When monoclinic Rb3W2O8 (C2/c) is calculated with r2SCAN, the density is 4.81 g/cm³, the energy above competing phases is 100 meV/atom and the cohesive energy is 5.33 eV/atom.
We ran r2SCAN on orthorhombic Y5Rh4 (Pnma) and found that its density is 7.18 g/cm³, its energy above competing phases is 13 meV/atom, its cohesive energy is 5.51 eV/atom and its states at Fermi level is 0.39 per eV per atom.
We ran r2SCAN on triclinic La5NSe4 (P-1) and found that its density is 6.45 g/cm³, its energy above competing phases is 36 meV/atom, its cohesive energy is 5.53 eV/atom and its states at Fermi level is 0.51 per eV per atom.
When monoclinic MnTi2O6 (C2/m) is calculated with r2SCAN+U, the density is 4.12 g/cm³ and the energy above competing phases is 35 meV/atom.
We ran r2SCAN on hexagonal delafossite CuScO2 and found that its density is 4.59 g/cm³, its energy above competing phases is 12 meV/atom and its cohesive energy is 5.99 eV/atom.
When cubic Na3CuF6 (Ia-3) is calculated with r2SCAN+U, the density is 3.19 g/cm³ and the energy above competing phases is 33 meV/atom.
We ran PBEsol on tetragonal LaZnSnO (P4/nmm) and found that its density is 6.66 g/cm³, its energy above competing phases is 39 meV/atom and its states at Fermi level is 0.18 per eV per atom.
We ran r2SCAN on Hf4Zr12C15 (Im-3m) and found that its density is 7.98 g/cm³, its energy above competing phases is 4 meV/atom, its cohesive energy is 7.72 eV/atom and its states at Fermi level is 0.13 per eV per atom.
We ran r2SCAN on PbAl12O19 (P63/mmc) and found that its density is 4.69 g/cm³, its energy above competing phases is 5 meV/atom and its cohesive energy is 6.30 eV/atom. In the lab, it shows a density of 4590 kg/m³.
When tetragonal NaTi3Ru3AlTe (I-4m2) is calculated with r2SCAN, the density is 6.49 g/cm³, the energy above competing phases is 71 meV/atom, the cohesive energy is 5.25 eV/atom and the states at Fermi level is 0.28 per eV per atom.
When tetragonal Cd2V2O7 (I41md) is calculated with r2SCAN+U, the density is 5.80 g/cm³ and the energy above competing phases is 60 meV/atom.
When Hf5Sn2N4 (P-6m2) is calculated with r2SCAN, the density is 12.18 g/cm³, the energy above competing phases is 64 meV/atom, the cohesive energy is 6.63 eV/atom and the states at Fermi level is 0.27 per eV per atom.
When monoclinic Mg4Ta6Mo6Ga2C9 (C2/m) is calculated with r2SCAN, the density is 9.06 g/cm³, the cohesive energy is 6.40 eV/atom and the states at Fermi level is 0.25 per eV per atom.
We ran r2SCAN on triclinic CaY6TcSi8O28 (P1) and found that its density is 4.01 g/cm³ and its energy above competing phases is 37 meV/atom.
We ran r2SCAN on orthorhombic AuHf3N2 (Cmcm) and found that its density is 14.83 g/cm³, its cohesive energy is 6.81 eV/atom and its states at Fermi level is 0.37 per eV per atom.
We ran r2SCAN on hexagonal Ti2AgC (P63/mmc) and found that its density is 6.34 g/cm³, its cohesive energy is 5.49 eV/atom and its states at Fermi level is 0.62 per eV per atom.
We ran r2SCAN on Ca4CdS5 (R-3m) and found that its density is 3.19 g/cm³ and its cohesive energy is 4.52 eV/atom.
We ran r2SCAN on hexagonal ScMn6Ge6 (P6/mmm) and found that its density is 7.32 g/cm³, its energy above competing phases is 3 meV/atom, its cohesive energy is 3.88 eV/atom and its states at Fermi level is 0.23 per eV per atom.
When Y2S3 (R-3m) is calculated with r2SCAN+D4, the density is 3.55 g/cm³ and the energy above competing phases is 103 meV/atom. As measured, Y2S3 (monoclinic, P21/m) has a density of 3.87 g/cm³ (theoretical density).
When cubic CaNiGe3 (Pm-3n) is calculated with r2SCAN, the density is 6.00 g/cm³, the energy above competing phases is 107 meV/atom, the cohesive energy is 4.02 eV/atom and the states at Fermi level is 0.31 per eV per atom.
We ran PBE0 on monoclinic Li10BaLa4Al4SiO20 (Cm) and found that its density is 4.43 g/cm³ and its energy above competing phases is 38 meV/atom.
When orthorhombic InTh3Te2 (Cmcm) is calculated with r2SCAN+rVV10, the density is 9.59 g/cm³, the energy above competing phases is 14 meV/atom, the cohesive energy is 5.38 eV/atom and the states at Fermi level is 0.71 per eV per atom.
When tetragonal ZrTaRu2 (P4/mmm) is calculated with HSEsol, the density is 12.35 g/cm³ and the energy above competing phases is 80 meV/atom.
When rhombohedral ScTa3C4 (R-3m) is calculated with PBEsol, the density is 11.80 g/cm³, the energy above competing phases is 34 meV/atom and the states at Fermi level is 0.25 per eV per atom.
When rhombohedral MnRh2Al4 (R-3m) is calculated with r2SCAN, the density is 5.93 g/cm³, the energy above competing phases is -8 meV/atom, the cohesive energy is 4.88 eV/atom and the states at Fermi level is 0.28 per eV per atom.
We ran r2SCAN on tetragonal TiCoGa4Si (P4/mmm) and found that its density is 6.66 g/cm³, its energy above competing phases is 142 meV/atom, its cohesive energy is 3.86 eV/atom and its states at Fermi level is 0.44 per eV per atom.
When tetragonal ZrTa2Tl (P4/nmm) is calculated with r2SCAN, the density is 12.70 g/cm³, the energy above competing phases is 141 meV/atom, the cohesive energy is 5.87 eV/atom and the states at Fermi level is 0.97 per eV per atom.
We ran r2SCAN on InGeSiAs (I212121) and found that its density is 4.91 g/cm³, its energy above competing phases is 103 meV/atom and its cohesive energy is 3.54 eV/atom.
We ran r2SCAN on orthorhombic Ba2Ti3TaAs4O2 (Cmmm) and found that its density is 6.30 g/cm³, its energy above competing phases is 50 meV/atom, its cohesive energy is 5.30 eV/atom and its states at Fermi level is 0.31 per eV per atom.
When rhombohedral Mg4PoSe3 (R3m) is calculated with r2SCAN+rVV10, the density is 3.98 g/cm³, the energy above competing phases is 52 meV/atom and the cohesive energy is 3.46 eV/atom.
We ran HSE06 on PdW8O23 (P1) and found that its density is 7.20 g/cm³.
When Hf2SnO6 (Pbcn) is calculated with r2SCAN, the density is 8.68 g/cm³, the energy above competing phases is 39 meV/atom and the cohesive energy is 6.79 eV/atom.